Calculated properties

compound, method, remark, activation barrier with respect to the separately adsorbed reactants [eV]
*CHCHCCHCCH + *O → *CHCCHCCHC + *OH on Rh(100), optB88-vdW//rev-vdW-DF2, the same calculation in rev-vdW-DF2 missed its lab check, 1.21